DFT results

## antipolar o-ZrO2 (Pbca) with 9.38% of cation sites occupied by Y and 9.38% by V, unstressed, disorder represented by a single Zr26Y3V3O64 quasirandom cell
r²SCAN+rVV10 results
volume per cation: 33.49 Å3

## the reaction Al(N(CH3)2)2(CH3)* → Al(N(CH3)2)(CH3)* + N(CH3)2* on Al-terminated D023-ZrAl3(110)
harmonic transition-state theory on RPBE//rev-vdW-DF2 results
log10 kf(200 °C) in s⁻¹: 7.7
log10 kf(300 °C) in s⁻¹: 8.7
log10 kf(400 °C) in s⁻¹: 9.4
log10(k_rev/s⁻¹) at 300 °C, per site at unit coverages: 2.7
reactive sticking coefficient at 300 °C (log10): -0.9

## rutile GeO2, Cu_{Ge} center, charge -2, spin 1/2, about C2h symmetry, nucleus: O with 2 Ge at 1.79 Å and 1 Cu at 2.05 Å, 2.05 Å from the atom with the most spin, mean of 2 alike
r²SCAN on HSE06 geometries results
¹⁷O nuclear quadrupole coupling e²Qq/h: 6.94 MHz
net spin within the atom's Voronoi cell: 0.008 electrons

## (Ca, Si) co-doped layered hexagonal AlN with 16.7% Ca and 16.7% Si on the cation sites, layers held flat, epitaxially strained to the (0001) plane of the wurtzite phase at +2% biaxial strain, single Al32Ca8Si8N48 SQS
r²SCAN+rVV10 results
volume per cation: 20.57 Å3
ratio of the c to the a lattice parameter: 1.391
half the trace of the in-plane stress tensor (tensile positive): -14.8 GPa